First-principles data

When the N_O–v_Mg center in rock-salt magnesium monoxide (charge 0, spin 1/2, about Cs symmetry, nucleus: Mg with 5 O at 2.03 to 2.16 Å and 1 N at 2.21 Å, 2.21 Å from the atom with the most spin, mean of 2 alike) is calculated with PBEsol on HSE06 geometries (remark: this charge is never the stable one; the isotropic part lacks core polarization), the ²⁵Mg Fermi contact term a_iso is 2.65 MHz and the anisotropic ²⁵Mg hyperfine coupling constant b (A∥ = a + 2b) is -0.15 MHz.
When the B_Si–Mg_Si center in 4H-carborundum (4H polytype, charge -1, spin 1, on the quasi-cubic site of Si and the quasi-cubic site of Si, about C1 symmetry, nucleus: Mg with 4 C at 2.08 to 2.16 Å, part of the defect, 2.16 Å from the atom with the most spin) is calculated with r²SCAN on HSE06 geometries (remark: the ground state is unsure; the isotropic part lacks core polarization), the ²⁵Mg Fermi contact term a_iso is 1.25 MHz and the anisotropic ²⁵Mg hyperfine coupling constant b (A∥ = a + 2b) is 1.65 MHz.